Calculated properties

formula & space group & method & ΔH$_{f}$ [eV/atom] & measured \\
\hline
Zn$_{4}$Ti$_{3}$ & P6$_{3}$/m, No. 176 & r2SCAN & -0.17 & - \\
V$_{2}$YGdO$_{8}$ & I$\bar{4}$m2, No. 119 & r2SCAN & -3.27 & - \\
CuClF$_{10}$ & P2$_{1}$/c, No. 14 & r2SCAN+rVV10 & -0.84 & - \\
Zn$_{3}$Pt$_{2}$PdZr$_{3}$ & P$\bar{6}$2m, No. 189 & r2SCAN & -0.82 & - \\
TiNbO4 & Cmmm & r2SCAN+U & -3.09 & - \\
dhcp Co & P63/mmc & r2SCAN & 0.02 & Co (β, fcc, Fm-3m): formation enthalpy = 0.11 kcal/mol, or 0.00477 eV/atom (298 K, relative to α hexagonal Co) \\
Pt$_{7}$Nb & C2/m, No. 12 & r2SCAN & -0.41 & - \\
PtV$_{12}$Si$_{3}$ & Pmmm, No. 47 & r2SCAN & -0.51 & - \\
Al$_{4}$Nd$_{3}$LaO$_{12}$ & R32, No. 155 & r2SCAN & -3.58 & - \\
TlRb$_{2}$F$_{3}$ & C2/m, No. 12 & r2SCAN & -2.52 & - \\
Pt$_{5}$RhNi$_{6}$ & Immm, No. 71 & r2SCAN & -0.11 & - \\
Zn$_{2}$Ba$_{2}$Sb$_{3}$ & C2/m, No. 12 & r2SCAN+rVV10 & -0.82 & - \\
C$_{7}$H$_{3}$Li$_{2}$NO$_{4}$ & C2/c, No. 15 & r2SCAN+rVV10 & -0.77 & - \\
Ba5Au2Sb & I4/mcm & r2SCAN & -0.80 & - \\
AuBa$_{2}$TeSe$_{5}$ & Cmc2$_{1}$, No. 36 & r2SCAN+rVV10 & -1.06 & - \\
C$_{3}$H$_{5}$N$_{7}$O$_{7}$ & Pc, No. 7 & r2SCAN+rVV10 & -0.13 & - \\
La$_{3}$Cr$_{2}$CmV$_{2}$O$_{12}$ & Pmm2, No. 25 & r2SCAN+U & -3.16 & - \\
PuAc$_{3}$Rb$_{4}$Te$_{8}$ & R$\bar{3}$m, No. 166 & r2SCAN+rVV10 & -1.68 & - \\
MgLaSi$_{2}$ & I4$_{1}$/amd, No. 141 & r2SCAN & -0.63 & - \\
Rh$_{7}$Ba$_{3}$Si$_{2}$ & R$\bar{3}$m, No. 166 & r2SCAN & -0.56 & - \\
C$_{7}$H$_{8}$O$_{2}$S$_{2}$ & P2$_{1}$/c, No. 14 & r2SCAN+rVV10 & -0.17 & - \\
MgPd4Sn3 & I4/mmm & r2SCAN & -0.49 & - \\
Rh$_{3}$FeMo$_{6}$N$_{2}$ & P2$_{1}$, No. 4 & r2SCAN & -0.28 & - \\
La$_{4}$BaSe$_{6}$ & Cmcm, No. 63 & r2SCAN+rVV10 & -2.31 & - \\